First-principles data

FrPbI3 (Cmcm) (temperature: 200) was studied in r2SCAN+rVV10, where its κ_L along c at 200 K (r2SCAN-BTE) equals 0.95 W/(m·K).